YbPtGaAl (Pnma), (001) facet
functional: the study of a molecule's splitting in DFT (r²SCAN, on a path from the gas that only a learned potential relaxed)
remark: on (001)
barrier to splitting gaseous H2 in r2SCAN: 0 eV

Pd5Cu2Ge (Pbam)
functional: DFT (r2SCAN)
shear modulus: 47 GPa
Young's modulus: 130 GPa

Ba4RhPt3Si3Sb (R3)
functional: DFT (r2SCAN)
net magnetic moment: 0.00 μB/atom

CoRuCu (P3m1)
functional: DFT (r2SCAN)
shear modulus: 93 GPa
Young's modulus: 243 GPa

Na2Hg3In (P-6m2), (0001) facet
functional: RPBE
remark: relaxed again to a c axis 9% longer than its try's
adsorption energy of O by RPBE: 0.57 eV
adsorption energy of CO by RPBE: -0.18 eV
adsorption energy of O less that of CO by RPBE: 0.75 eV

Ag15AuHg3In5 (C2/m)
functional: DFT (r2SCAN)
volume: 18.9 Å³/atom

Li2HfSe3 (C2/m)
functional: r²SCANh
net magnetic moment: 0.00 μB/atom

Si7C6 (P2221)
functional: DFT (r2SCAN)
volume: 11.2 Å³/atom